DFT results

Formula; Space group; Method; Result
Fe3GaGe2; Cmmm; HISS; "near-Fermi-level density of states (DOS, window half-width ≈ 0.4 eV) 0.306 states/eV per atom; near-E_F spin polarization -2.71 %; highest spin moment of any atom 2.900 μ_B"
Mo3WIr2Cu2; C222; TM; near-Fermi-level density of states (DOS, window half-width ≈ 0.4 eV) 0.946 states/eV per atom